ZrOSe (P4/nmm, #129); derived from G0W0@r2SCAN (with r2SCAN's spin-orbit coupling added); calculated mismatch between 0.8 eV and the gap by G0W0 with spin-orbit coupling: 0.65 eV
SrP (P6̄2m, #189); derived from G0W0@r2SCAN (with r2SCAN's spin-orbit coupling added); calculated mismatch between 0.8 eV and the gap by G0W0 with spin-orbit coupling: 0.73 eV